Calculated properties

We ran LDA on Zn4CdMgS6 (R3m, #160) and found that its conduction-band effective mass is 0.17 m₀. We ran PBEsol on Ni4CaSrAs4 (C2/m, #12) and found that its E_f is -0.71 eV per atom.